[r²SCAN+rVV10] α-cristobalite SiO2(101) surface with 4.9 single silanol groups per nm², band of the O-H stretch of OH bonded to Hf (the highest in wavenumber of 3 such; one mode per cell) at the reacting site after the step O-HfCl(OH)2* + H2O → O-Hf(OH)3* + HCl (earlier: HfCl4 binds at O-H and loses Cl as HCl, then H2O replaces the grafted group's Cl with OH, releasing HCl (twice)), 1.6 nm² supercell (remark: such values missed their lab check in r2SCAN+rVV10; the product may have lower forms): ν̃_harm = 3928 cm^-1, band position with Morse anharmonic correction = 3743 cm^-1, ω_harm (D in place of H) = 2864 cm^-1